Simulation summary

crystal & symmetry & system & theory & remark & result \\
\hline
elemental silicon & - & substitutional indium dopant adjacent to a substitutional boron dopant, energetically preferred configuration in each charge state & DFT-HSE06 & the spin is unsure & hydrostatic strain-induced shift in formation energy for charge state q = 0 at ΔV/V = -1.5% -31 meV; hydrostatic strain-induced shift in formation energy for charge state q = 0 at ΔV/V = +1.5% 23 meV; E_f(ε) − E_f(0) for charge state q = 0, biaxial strain ε = -2% in the (001) plane, most favorable orientation -133 meV; E_f(ε) − E_f(0) for charge state q = 0, biaxial strain ε = +2% in the (001) plane, most favorable orientation -14 meV; formation enthalpy change of the defect in charge state 0 with uniaxial loading along [110] to -1% strain, preferred orientation -61 meV; formation enthalpy change of the defect in charge state 0 with uniaxial loading along [110] to +1% strain, preferred orientation -21 meV \\
4H-SiC & P63mc & Au on Si's site, in its lowest form at each charge & DFT-HSE06 & not checked against measurements & ΔE_form at ε_vol = -1.5% (hydrostatic), q = -1, EF at VBM 205 meV; ΔE_form at ε_vol = +1.5% (hydrostatic), q = -1, EF at VBM -200 meV; formation enthalpy change of the defect in charge state -1 with -2% equibiaxial strain in the (001) plane, Fermi energy at the valence-band edge 236 meV; formation enthalpy change of the defect in charge state -1 with +2% equibiaxial strain in the (001) plane, Fermi energy at the valence-band edge -434 meV; strain-induced shift in formation energy for the lowest-energy defect orientation, uniaxial stress along [100], -1% strain, q = -1, EF = E_VBM -6 meV; strain-induced shift in formation energy for the lowest-energy defect orientation, uniaxial stress along [100], +1% strain, q = -1, EF = E_VBM -106 meV \\